Computed values

Compound & Symmetry & System & Method & Remark & Result & measured \\
\hline
zinc-blende CdSe & F-43m & - & PBEsol+D3 & - & calculated band-gap energy 0.70 eV & band gap = 1.7 eV (zincblende, 300 K) \\
La$_{6}$CN$_{2}$ & P$\bar{1}$, #2 & - & hybrid DFT (HSE06) & doubtful: it includes the strain energy of another functional's geometry & formation energy -0.66 eV per atom & - \\
Bi$_{3}$Ir$_{4}$AsS$_{4}$ & R3, #146 & - & hybrid DFT (HSE06) & - & compression modulus 151 GPa & - \\
AlGaTeS & P3m1, #156 & Sb$_{\mathrm{Te}}$, 1 in every 9 substituted & r2SCAN+rVV10 & - & energy of substitution 1.36 eV & - \\
(10$\bar{1}$1)-oriented Mo$_{2}$V$_{3}$Nb$_{2}$ surface & R$\bar{3}$m, #166 & 11.2 Å thick film & DFT (r2SCAN) & - & mean nearest-neighbour distance 2.575 Å; distance between the top and bottom atomic planes of the slab 10.25 Å; shortest interatomic contact 2.475 Å & - \\
(11$\bar{2}$0)-oriented AlLiRb$_{2}$F$_{6}$ surface & P$\bar{3}$m1, #164 & 8.8 Å thick film & sX-LDA & - & CBM depth below vacuum 1.74 eV & - \\
TlCaSCl & R3m, #160 & 2D sheet, 1-layer & r2SCAN+rVV10 & - & average electron effective mass 0.90 m_0 & - \\
In$_{3}$SbTe$_{6}$ & P2$_{1}$/m, #11 & Pb$_{\mathrm{Sb}}$, 1 in every 4 substituted & PET-OMAD-S+D3(BJ) (machine-learned potential) & - & energy of substitution -0.33 eV & - \\
(001)-oriented CuBaBSe$_{3}$ surface & C2/m, #12 & 7.1 Å thick film & SCAN+rVV10 & - & calculated min. direct gap 1.412 eV & - \\
D019 SnTi$_{3}$ & - & As$_{\mathrm{Sn}}$, 1 in every 6 substituted & DFT (r2SCAN) & - & density of electronic states g(E) within roughly 0.4 eV on either side of the Fermi level 1.093 states/eV per atom & - \\
(100)-oriented Ag$_{3}$LiCl$_{4}$ surface & I$\bar{4}$2m, #121 & 14.5 Å thick film & HISS+SOC & - & calculated band-gap energy 3.93 eV & - \\
Nb$_{4}$GeC$_{2}$Sb & P$\bar{6}$m2, #187 & - & DFT (r2SCAN) & - & density of electronic states g(E) within roughly 0.2 eV on either side of the Fermi level 0.502 states/eV per atom & - \\
Pb3SSeTe & P2_1/m & - & DFT (r2SCAN) & - & calculated band-gap energy 1.16 eV & - \\
(11$\bar{2}$0)-oriented ZnCaSbH surface & R3m, #160 & 4.3 Å thick film & BLYP+D3(BJ) & - & VBM depth below vacuum 4.02 eV & - \\
In5GaP3As3 & Cm & neutral In vacancy (site 4 of 5), 36-atom cell & DFT (r2SCAN) & - & mean radial displacement of the defect's first coordination shell (positive outward) -0.132 Å; greatest distance moved by any host atom 0.249 Å & - \\
(110)-oriented Mg$_{3}$Ba surface & Fm$\bar{3}$m, #225 & 16.5 Å thick film & hybrid DFT (HSE06) & - & calculated band-gap energy 0.00 eV & - \\
Co$_{3}$Fe$_{5}$B$_{8}$ & Pmm2, #25 & - & DFT (PBEsol) & - & density of electronic states g(E) within roughly 0.4 eV on either side of the Fermi level 0.714 states/eV per atom; spin polarisation in the vicinity of the Fermi level -29.98 %; largest local spin magnetic moment μ$_{spin}$ 1.201 μ_B & - \\
Ni$_{2}$La$_{2}$GeAs & P$\bar{6}$m2, #187 & - & r2SCAN+rVV10 & - & density of electronic states g(E) within roughly 0.4 eV on either side of the Fermi level 0.653 states/eV per atom & - \\
(10$\bar{1}$0)-oriented Y$_{3}$PBi$_{2}$ surface & P$\bar{3}$m1, #164 & 10.9 Å thick film & DFT (r2SCAN) & doubtful: it includes the strain energy of another functional's geometry & surface energy per unit area 1.35 J/m^2 & - \\
(100)-oriented Pd$_{2}$NpGe$_{2}$ surface & I4/mmm, #139 & 6.2 Å thick film & DFT (PBEsol) & - & magnetic moment 0.87 μB/atom & - \\
ScAgTe2 & P-421m & (101) surface, 15.1 Å film & DFT (r2SCAN) & - & VBM depth below vacuum 5.25 eV & - \\
In5AlN3P3 & P3m1 & neutral In-on-P antisite (site 3 of 3), 36-atom cell & DFT (r2SCAN) & - & mean radial displacement of the defect's first coordination shell (positive outward) 0.267 Å; greatest distance moved by any host atom 0.281 Å & - \\
MoW$_{6}$Ta & Cmmm, #65 & Cr$_{\mathrm{Mo}}$, 1 in every 4 substituted & r2SCAN+rVV10 & - & density of electronic states g(E) within roughly 0.4 eV on either side of the Fermi level 0.385 states/eV per atom & - \\
(110)-oriented NiAgRb$_{2}$F$_{6}$ surface & Fm$\bar{3}$m, #225 & 11.9 Å thick film & hybrid DFT (HSE06) & - & magnetic moment 0.10 μB/atom & - \\